Ru2Al3 in I4/mmm, (001) surface, 7.1 Å film / LDA / surface energy: 1.52 J/m2
Ta2Nb2CN3 in C2/m, monoclinic, (010) surface, 4.5 Å film / PBE (remark: doubtful: it includes the strain energy of another functional's geometry) / surface energy: 2.76 J/m2
Ga2AlP2Sb in P3m1, (11-20) surface, 4.1 Å film / PBE / surface energy: 0.43 J/m2
In2BAs3 in P3m1, trigonal, (11-20) surface, 6.0 Å film / PBEsol / surface energy: 0.22 J/m2
β1-NiZn in P4/mmm, (110) surface, 9.4 Å film / PBE (remark: doubtful: it includes the strain energy of another functional's geometry) / surface energy: 1.56 J/m2
t-hafnium oxide, (100) surface, 8.8 Å film / PBE+rVV10L (remark: doubtful: it includes the strain energy of another functional's geometry) / surface energy: 1.70 J/m2
wurtzite cadmium telluride, (10-10) surface, 16.2 Å film / PBEsol (remark: doubtful: it includes the strain energy of another functional's geometry) / surface energy: 0.24 J/m2
Ga2PSb in P3m1, trigonal, (11-20) surface, 6.2 Å film / PBE / surface energy: 0.41 J/m2
Ti2CN in P-3m1, trigonal, (10-10) surface, 10.4 Å film / LDA (remark: doubtful: it includes the strain energy of another functional's geometry) / surface energy: 2.84 J/m2
Al2GaNP2 in P3m1, trigonal, (11-20) surface, 3.6 Å film / PBEsol / surface energy: 0.48 J/m2
PtSeTe in P3m1, trigonal, (11-20) surface, 5.9 Å film / PW91 (remark: doubtful: it includes the strain energy of another functional's geometry) / surface energy: 0.73 J/m2
geikielite (magnesium titanate) in R-3, rhombohedral, (0001) surface, 13.9 Å film / PBE+U (remark: doubtful: it includes the strain energy of another functional's geometry) / surface energy: 1.06 J/m2
MnNiP in Pnma, orthorhombic, (010) surface, 3.4 Å film / PET-OMat-S (machine-learned potential) / surface energy: 1.67 J/m2
Ba2OS in P3m1, trigonal, (11-20) surface, 6.9 Å film / LDA (remark: doubtful: it includes the strain energy of another functional's geometry) / surface energy: 0.32 J/m2
CSi2 in Imma, (110) surface, 7.6 Å film / non-SCC DFTB (tight binding) / surface energy: 0.74 J/m2
AgTlSe in Pnma, orthorhombic, (010) surface, 4.6 Å film / r²SCAN / surface energy: 0.26 J/m2
TaNbAsP in Imm2, (010) surface, 6.8 Å film / optB88-vdW (remark: doubtful: it includes the strain energy of another functional's geometry) / surface energy: 2.57 J/m2
ZrGeO4 (zirconium germanate) in Cmmm, orthorhombic, (010) surface, 10.0 Å film / PBEsol / surface energy: 1.26 J/m2
Zr3VO8 in Immm, orthorhombic, (001) surface, 3.4 Å film / PET-OMat-S (machine-learned potential) / surface energy: 1.56 J/m2
Ga2GeSiO7 in Cm, (010) surface, 8.1 Å film / PET-OMAD-S (machine-learned potential) / surface energy: 1.29 J/m2
ferroelectric LiNbO3 in R3c, (11-20) surface, 7.8 Å film / PBE / surface energy: 1.02 J/m2
TiPtSi2 in Pmc21, orthorhombic, (010) surface, 14.0 Å film / r²SCAN (remark: doubtful: it includes the strain energy of another functional's geometry) / surface energy: 1.39 J/m2
BaTiNi2Sb2 in R3m, rhombohedral, (11-20) surface, 6.4 Å film / MACE-MPA-0 (machine-learned potential) / surface energy: 0.87 J/m2
AgGaSeTe in P3m1, trigonal, (11-20) surface, 9.6 Å film / PBE+D3(BJ) (remark: doubtful: it includes the strain energy of another functional's geometry) / surface energy: 0.11 J/m2
HfPdAl in F-43m, cubic, (110) surface, 8.7 Å film / SevenNet-l3i5 (machine-learned potential) / surface energy: 1.41 J/m2
CoAl2 in I4/mmm, tetragonal, (001) surface, 16.6 Å film / PET-OMat-S (machine-learned potential) / surface energy: 1.30 J/m2
TiSi (titanium monosilicide) in Cmmm, orthorhombic, (010) surface, 16.8 Å film / PBE / surface energy: 1.16 J/m2
rock-salt calcium oxide, (110) surface, 6.8 Å film / r²SCAN (remark: doubtful: it includes the strain energy of another functional's geometry) / surface energy: 1.63 J/m2; vs experimental value: CaO (Fm-3m): mean surface energy = 1.31 J/m² (296 K, total surface energy, heat of solution)
Hf4CN2 in I4/mmm, tetragonal, (100) surface, 4.5 Å film / LDA / surface energy: 2.01 J/m2
PbCdTe2 in R-3m, rhombohedral, (11-20) surface, 8.8 Å film / MACE-MPA-0 (machine-learned potential) / surface energy: 0.10 J/m2
epsilon-Au3In, (100) surface, 9.4 Å film / PBEsol+D3(BJ) (remark: doubtful: it includes the strain energy of another functional's geometry) / surface energy: 1.59 J/m2
TaNbC2 in R-3m, rhombohedral, (11-20) surface, 9.5 Å film / optB86b-vdW (remark: doubtful: it includes the strain energy of another functional's geometry) / surface energy: 3.50 J/m2